According to ωB97M-V/SMD//B3LYP-D4, the aqueous cleavage of the Si-H bond of Si(OSiH3)2(SiH3)-H (a cluster model of silicon's native oxide) by HF with H3O⁺ (associative reaction path, 1 M etchant as a preformed complex, 3 added explicit waters) (remark: this method missed its lab check) has a Gibbs free energy barrier at 25 °C (largest rise from the reactants or any preceding minimum) of 83.4 kJ mol⁻¹ and a log₁₀(k_TST/s⁻¹) per bond (25 °C, [preassociated etchant] = 1 M) of -1.8.

According to ωB97M-V/SMD//B3LYP-D4, H₃PO₄-induced splitting of Al(OH)₂(H₂O)-PH₂ (AlP model cluster) at its Al–P bond under aqueous conditions (3 additional explicit H₂O, etchant at 1 mol L⁻¹, alternative pathway (direct, no adduct) rather than the lowest found) (remark: this method missed its lab check; the vibrations don't confirm a saddle; the metal has fewer neighbors than in many solids, so may react far more easily than its film; the metal may hold too few waters; ωB97M-V's barriers on metals are below measured ones) has a Gibbs free energy barrier at 25 °C (largest rise from the reactants or any preceding minimum) of 33.6 kJ mol⁻¹.

According to ωB97M-V/SMD//B3LYP-D4, the oxidation of the Si–Ge bond in the SiGe cluster model SiH₂(GeH₃)-GeH₃ by HO₂⁻ in water (2 extra explicit H2O, [etchant] = 1 M, multistep oxidation pathway) (remark: this method missed its lab check; ωB97M-V's barriers for Ge and SiGe are far above those from measured etch rates) has a Gibbs free energy barrier at 25 °C (largest rise from the reactants or any preceding minimum) of 54.0 kJ mol⁻¹, a log₁₀(k_TST/s⁻¹) per bond (25 °C, [etchant] = 1 M) of 3.3 and a log10 of the dilute-limit bimolecular TST rate constant per bond in M⁻¹ s⁻¹ at 25 °C of 3.3.

According to r2SCAN-D4/SMD//B3LYP-D4, the cleavage of the Ge–Ge bond in the Ge cluster model Ge(GeH₃)(OH)F-GeH₃ by aqueous OH⁻ (3 additional explicit water molecules, 1 M etchant, associative mechanism) (remark: this method missed its lab check; ωB97M-V's barriers for Ge and SiGe are far above those from measured etch rates) has a Gibbs free energy barrier at 25 °C (largest rise from the reactants or any preceding minimum) of 62.9 kJ mol⁻¹ and a log₁₀(k_TST/s⁻¹) per bond (25 °C, [etchant] = 1 M) of 1.8.

At the PBE0-D3(BJ)/SMD//B3LYP-D4 level, attack by H₂O₂, with retention of its O–O bond, that ruptures the Ti–O bond of a Ti(OH)₂F-OTi(OH)₃ cluster representing TiO₂ in aqueous medium (with 3 extra explicit water molecules and 1 M etchant, route where the new group first attaches to the metal) (remark: this method missed its lab check; the metal has fewer neighbors than in many solids, so may react far more easily than its film; the metal may hold too few waters; ωB97M-V's barriers on metals are below measured ones; forms with a further bridge, which can be much lower, were left out) shows a Gibbs free energy barrier at 25 °C (largest rise from the reactants or any preceding minimum) of 39.8 kJ mol⁻¹ and a log₁₀(k_TST/s⁻¹) per bond (25 °C, [etchant] = 1 M) of 5.8.

According to ωB97M-V/C-PCM//B3LYP-D4, the aqueous cleavage of the Ge-Ge bond of GeH2(GeH3)-GeH3 (a cluster model of germanium) by OH⁻ (no further explicit waters, etchant at 1 mol/L, an alternative to the lowest path found, direct path with no adduct) (remark: this method missed its lab check; with so few waters the barrier may be far off; ωB97M-V's barriers for Ge and SiGe are far above those from measured etch rates) has a Gibbs free energy barrier at 25 °C (largest rise from the reactants or any preceding minimum) of 50.7 kJ mol⁻¹.

At the ωB97M-V/SMD//B3LYP-D4 level, the aqueous cleavage of the Al-O bond of AlCl2(H2O)-OAl(OH)2(H2O) (a cluster model of Al2O3) by HF (3 further explicit waters, etchant at 1 mol/L, a path on which the metal first binds the new group) (remark: this method missed its lab check; the metal has fewer neighbors than in many solids, so may react far more easily than its film; the metal may hold too few waters; ωB97M-V's barriers on metals are below measured ones; forms with a further bridge, which can be much lower, were left out) shows a Gibbs free energy barrier at 25 °C (largest rise from the reactants or any preceding minimum) of 37.9 kJ mol⁻¹ and a log₁₀(k_TST/s⁻¹) per bond (25 °C, [etchant] = 1 M) of 6.2.

According to PBE0-D3(BJ)/SMD//B3LYP-D4, the aqueous-phase hydrolysis of the Ge-O linkage by H₃O⁺ in the Ge(OH)₃-OGe(OH)₃ cluster representing GeO₂ (2 additional explicit water molecules, 1 M etchant, associative mechanism) (remark: this method missed its lab check; probably too high, as the hydronium must stay beside the bond) has a Gibbs free energy barrier at 25 °C (largest rise from the reactants or any preceding minimum) of 45.1 kJ mol⁻¹ and a log₁₀(k_TST/s⁻¹) per bond (25 °C, [etchant] = 1 M) of 4.9.

At the r2SCAN-D4/SMD//B3LYP-D4 level, the aqueous oxidation of the Si-H bond of Si(SiH3)2(OH)-H (a cluster model of silicon) by H2O2 with NH3 (3 further explicit waters, etchant at 1 mol/L, its parts already together, multistep oxidation) (remark: this method missed its lab check) shows a Gibbs free energy barrier at 25 °C (largest rise from the reactants or any preceding minimum) of 47.5 kJ mol⁻¹ and a log₁₀(k_TST/s⁻¹) per bond (25 °C, [preassociated etchant] = 1 M) of 4.5.

According to ωB97M-V/SMD//B3LYP-D4, hydrolysis of Si(OSiH₃)₃–OSiH₃ (a cluster mimicking SiO₂) at the Si–O bond promoted by NH₃(aq) (3 additional explicit water molecules, 1 M etchant, associative mechanism) (remark: this method missed its lab check) has a Gibbs free energy barrier at 25 °C (largest rise from the reactants or any preceding minimum) of 69.4 kJ mol⁻¹, a log₁₀(k_TST/s⁻¹) per bond (25 °C, [etchant] = 1 M) of 0.6 and a log10 of the dilute-limit bimolecular TST rate constant per bond in M⁻¹ s⁻¹ at 25 °C of 0.6.

According to ωB97M-V/SMD//B3LYP-D4, the aqueous-phase reaction of OH⁻ with the hydrogen-terminated Si10 cage that cleaves the SiH-Si bond at a corner representing the (111) surface (3 additional explicit water molecules, 1 M etchant, associative mechanism) (remark: this method missed its lab check) has a Gibbs free energy barrier at 25 °C (largest rise from the reactants or any preceding minimum) of 56.9 kJ mol⁻¹, a log₁₀(k_TST/s⁻¹) per bond (25 °C, [etchant] = 1 M) of 2.8 and a log10 of the dilute-limit bimolecular TST rate constant per bond in M⁻¹ s⁻¹ at 25 °C of 2.8.

According to r2SCAN-D4/SMD//B3LYP-D4, NH₃-assisted hydrolysis of the Ge–Ge bond in the germanium cluster model GeH₂(OH)-GeH₃ in aqueous solution (3 additional explicit H₂O, etchant at 1 mol L⁻¹, alternative pathway (direct, no adduct) rather than the lowest found) (remark: this method missed its lab check; ωB97M-V's barriers for Ge and SiGe are far above those from measured etch rates) has a Gibbs free energy barrier at 25 °C (largest rise from the reactants or any preceding minimum) of 102.2 kJ mol⁻¹.